Within DFT-r2SCAN, MgZnO₂ (Pmc21) with Mo replacing 6.25% of the Mg atoms, i.e. 1.3×10²¹ Mo atoms per cm³ (ordered alloy, periodic array of neutral dopants, at the undoped r2SCAN lattice, site symmetry 1) (remark: the same calculation in HSE06 missed its lab check; another form is close in energy, and other methods may prefer it) is found to have a change from spin-orbit coupling in the optical effective mass (undoped host with as many electrons in rigid bands) of 0.0 %. Within DFT-r2SCAN, Se-doped In₂O₃ (Ia-3, 9.5×10²⁰ cm⁻³, 3.12% of In sites substituted) (neutral charge state, periodic dopant images, 6 O nearest neighbours, cell held at the pristine r2SCAN lattice, site symmetry 1) (remark: the same calculation in HSE06 missed its lab check; another form is close in energy, and other methods may prefer it) is found to have a change from spin-orbit coupling in the optical effective mass (undoped host with as many electrons in rigid bands) of 0.0 %. 2H-MoTe₂ (space group P63/mmc) with Sb replacing 1% of the Te atoms (2.6×10²⁰ cm⁻³) (bulk layered material, neutral dopants in a periodic supercell, r2SCAN+rVV10 lattice constants of the pristine host) was studied in r2SCAN on r2SCAN+rVV10 geometries (remark: the same calculation in HSE06 missed its lab check), where its change from spin-orbit coupling in the optical effective mass (undoped host with as many holes in rigid bands) equals -10 %.